TASK run on Hf2Zr3S7Se3, Ti substitutional on Hf (Ti_{Hf}) (next to 2 S and 4 Se) in a sheet, 1 of 4 replaced finished: ionization energy = 6.36 eV
r²SCAN run on ZnMoF6 in R-3, (11-20) surface, 5.2 Å thick layer finished: ionization energy = 6.43 eV
LDA run on LiO2Cl in P42/ncm, two-dimensional structure, 1L finished: ionization energy = 5.32 eV
HSE06 run on GaAl2P2Sb in I-4m2, (100) surface, 8.0 Å thick layer finished: ionization energy = 5.26 eV
PBEsol run on In2Te3 in R-3c, (10-11) surface, 9.2 Å thick layer finished: ionization energy = 5.35 eV
r²SCAN+D3(BJ) run on CdSn5O6 in Pm, two-dimensional structure, 1L (remark: doubtful) finished: ionization energy = 4.99 eV
PBEsol run on Pb4SnSSe4 in I4/m, (100) surface, 4.8 Å thick layer finished: ionization energy = 4.38 eV
HSE06 run on perovskite YGaO3, (100) surface, 5.5 Å thick layer finished: ionization energy = 6.68 eV
PBEsol run on Pb4SnSeTe4 in I4mm, (110) surface, 6.4 Å thick layer finished: ionization energy = 4.21 eV
HSE06 run on ZrTi2GeO8 in Cmm2, (100) surface, 9.7 Å thick layer finished: ionization energy = 8.48 eV
EV93 run on In3GaN2As2 in Cm, (010) surface, 7.7 Å thick layer finished: ionization energy = 4.59 eV
optB88-vdW run on Au4Si, slab model of the (110) surface, thickness ~8 Å, Ag replacing the outermost Au atoms finished: ionization energy = 4.27 eV
r²SCAN+D3(BJ)-ATM run on CuSO4, N substitutional on O (N_{O}) (1-fold site) in a sheet, 1 of 16 replaced (remark: not the ground state; doubtful) finished: ionization energy = 7.84 eV
rev-vdW-DF2 run on YSeO3F in P21/m, (010) surface, 3.5 Å thick layer finished: ionization energy = 6.47 eV
TASK run on Al2O3 in C2/c, (010) surface, 5.7 Å thick layer finished: ionization energy = 7.26 eV
HSE06 run on VTaO4 in P21/c, (001) surface, 10.0 Å thick layer finished: ionization energy = 6.18 eV
BEEF-vdW run on TlHBr2, slab model of the (100) surface, about 7 Å thick, orientation given in the ordered crystal's axes, with chlorine in place of the outermost bromine finished: ionization energy = 6.38 eV
rMS-RPBEl run on SrCaAuN in Cmcm, (110) surface, 10.8 Å thick layer finished: ionization energy = 2.28 eV
PBEsol run on SnSi8C in Cm, (010) surface, 3.7 Å film finished: ionization energy = 5.17 eV
LDA run on Tl2HfSe3 in P21/m, (010) surface, 7.9 Å thick layer finished: ionization energy = 5.53 eV
SCAN+rVV10 run on Mo2SSeTe2 in Cm, sheet, 4 layers (remark: doubtful) finished: ionization energy = 5.26 eV
HSE06 run on Cd4S3Se in C2/m, (010) surface, 9.6 Å film finished: ionization energy = 5.31 eV
HSE06 run on delta-LiAlO2, (110) surface, 5.5 Å thick layer finished: ionization energy = 7.04 eV
rVV10 run on W2Mo3S4Se6 in Cm, two-dimensional structure, 2 layers thick (remark: doubtful) finished: ionization energy = 5.26 eV